{"formula": "O-atom loss on electron ionization of gaseous CrO2Br (products: CrOBr⁺ + O + 2 e⁻)", "xc": "CCSD(T)//ωB97X-D3(BJ)", "remark": "not checked against measurements; some of this molecule's thresholds have a large triples correction; spin-contaminated; a ground state's spin is unsure", "thermochemical onset at 0 K [eV]": 13.82}
{"formula": "gas-phase dissociative ionization e⁻ + Y(OMe) → Y⁺ + OCH3 + 2 e⁻", "xc": "ωB97M-V//ωB97X-D3(BJ)", "remark": "not checked against measurements; a ground state's spin is unsure; spin-contaminated", "thermochemical onset at 0 K [eV]": 11.23}
{"formula": "amorphous SiO2 with 4.1 OH per nm²", "case": "reaction [C4H9O3P]H* + MoF6 → [C4H9O3P]MoF5* + HF at a full inhibitor layer of butylphosphonic acid (bound by BuPO3H2 + OH* → PC4H10O3* + H2O; 3.4 per nm²), less one molecule per cell,, 1.45 nm² cell", "xc": "r2SCAN+rVV10", "remark": "not checked against measurements; a higher saddle may lie on the way; from a constrained structure, not a true saddle; one patch of a glass that a learned potential made; the products lie above the transition state; the slab has a lower form; the top may be a constrained point on the way into the layer", "E_TS − E(separated reactants) [eV]": -0.18}
{"formula": "cubic dysprosia", "sg": "Ia-3, cubic", "case": "tin atom occupying a dysprosium lattice site, on the 8a site with 6 O neighbours at a mean 2.28 Å, with the pure elements as reservoirs", "xc": "rev-vdW-DF2 with HSE06 band edges", "remark": "the guest's 4f shell is frozen; not checked against measurements", "defect formation enthalpy with the Fermi energy at midgap [eV]": 4.75, "lowest-formation-energy charge state at midgap [e]": 1}